r2SCAN+rVV10 predicts that melt-quenched amorphous arsenic-selenium (44 at.% As and 56 at.% Se) (remark: a learned potential made the glass; this method failed its lab check; its conductivities tend to be low) has a harmonic Allen-Feldman heat conductivity at 300 K of 0.154 W/mK and a thermal diffusivity at 300 K of 0.114 mm²/s.
r2SCAN+rVV10 gives melt-quenched amorphous Hf₂₉.₁Ta₃.₆O₆₇.₃ (remark: a learned potential made the glass; this method failed its lab check; its conductivities tend to be low) a harmonic Allen-Feldman heat conductivity at 300 K of 0.847 W/mK and a thermal diffusivity at 300 K of 0.333 mm²/s.
r2SCAN+rVV10 gives melt-quenched amorphous phosphorus-selenium (8 at.% P and 92 at.% Se) (remark: a learned potential made the glass; this method failed its lab check; its conductivities tend to be low) a harmonic Allen-Feldman heat conductivity at 300 K of 0.132 W/mK and a thermal diffusivity at 300 K of 0.104 mm²/s.
r2SCAN+rVV10 gives melt-quenched amorphous Ta₁₅.₇Si₁₀.₄Hf₄.₆O₆₉.₃ (remark: a learned potential made the glass; this method failed its lab check; its conductivities tend to be low) a harmonic Allen-Feldman heat conductivity at 300 K of 0.629 W/mK and a thermal diffusivity at 300 K of 0.312 mm²/s.
r2SCAN+rVV10 predicts that melt-quenched amorphous Zr₁₂.₄Al₁₁.₄Ta₉.₇O₆₆.₄ (remark: a learned potential made the glass; this method failed its lab check; its conductivities tend to be low) has a harmonic Allen-Feldman heat conductivity at 300 K of 0.888 W/mK and a thermal diffusivity at 300 K of 0.370 mm²/s.
r2SCAN+rVV10 gives melt-quenched amorphous germanium-arsenic-tellurium-selenium (15 at.% Ge, 10 at.% As, 46 at.% Te and 29 at.% Se) (remark: a learned potential made the glass; this method failed its lab check; its conductivities tend to be low) a harmonic Allen-Feldman heat conductivity at 300 K of 0.125 W/mK and a thermal diffusivity at 300 K of 0.104 mm²/s.
r2SCAN+rVV10 predicts that amorphous Hf59Zr41 oxynitride with 27% N (remark: a learned potential made the glass; this method failed its lab check; its conductivities tend to be low) has a harmonic Allen-Feldman heat conductivity at 300 K of 0.862 W/mK and a thermal diffusivity at 300 K of 0.348 mm²/s.
r2SCAN+rVV10 predicts that amorphous Hf68Ta32 oxide (remark: a learned potential made the glass; this method failed its lab check; its conductivities tend to be low) has a harmonic Allen-Feldman heat conductivity at 300 K of 0.804 W/mK and a thermal diffusivity at 300 K of 0.321 mm²/s.
r2SCAN+rVV10 gives melt-quenched amorphous germanium-arsenic-antimony-tellurium (14 at.% Ge, 8 at.% As, 14 at.% Sb and 64 at.% Te) (remark: a learned potential made the glass; this method failed its lab check; its conductivities tend to be low) a harmonic Allen-Feldman heat conductivity at 300 K of 0.145 W/mK and a thermal diffusivity at 300 K of 0.123 mm²/s.
r2SCAN+rVV10 gives amorphous Ge39Te32Se29 (remark: a learned potential made the glass; this method failed its lab check; its conductivities tend to be low) a harmonic Allen-Feldman heat conductivity at 300 K of 0.144 W/mK and a thermal diffusivity at 300 K of 0.113 mm²/s.
r2SCAN+rVV10 predicts that melt-quenched amorphous La₁₆.₆Hf₁₃.₄Zr₆.₁O₆₃.₉ (remark: a learned potential made the glass; this method failed its lab check; its conductivities tend to be low) has a harmonic Allen-Feldman heat conductivity at 300 K of 0.780 W/mK and a thermal diffusivity at 300 K of 0.337 mm²/s.
r2SCAN+rVV10 predicts that melt-quenched amorphous Si₂₁.₉P₇.₅Al₃.₃O₆₇.₄ (remark: a learned potential made the glass; the cells have voids; this method failed its lab check; its conductivities tend to be low) has a harmonic Allen-Feldman heat conductivity at 300 K of 0.862 W/mK and a thermal diffusivity at 300 K of 0.506 mm²/s.
r2SCAN+rVV10 gives amorphous In64Hf19Si17 oxide (remark: a learned potential made the glass; this method failed its lab check; its conductivities tend to be low) a harmonic Allen-Feldman heat conductivity at 300 K of 0.697 W/mK and a thermal diffusivity at 300 K of 0.294 mm²/s.
r2SCAN+rVV10 gives amorphous Bi–Ta–O (21.1 at.% Bi, 13.5 at.% Ta and 65.4 at.% O) (remark: a learned potential made the glass; this method failed its lab check; its conductivities tend to be low) a harmonic Allen-Feldman heat conductivity at 300 K of 0.566 W/mK and a thermal diffusivity at 300 K of 0.271 mm²/s.
r2SCAN+rVV10 gives amorphous B44N41H8C7 at 2.928 g/cm³ (remark: a learned potential made the glass; the glass is under strong stress; this method failed its lab check; its conductivities tend to be low) a harmonic Allen-Feldman heat conductivity at 300 K of 1.95 W/mK and a thermal diffusivity at 300 K of 0.827 mm²/s.
r2SCAN+rVV10 gives melt-quenched amorphous Si₂₅.₉P₄.₉Al₂O₆₇.₂ (remark: a learned potential made the glass; the cells have voids; this method failed its lab check; its conductivities tend to be low) a harmonic Allen-Feldman heat conductivity at 300 K of 0.899 W/mK and a thermal diffusivity at 300 K of 0.529 mm²/s.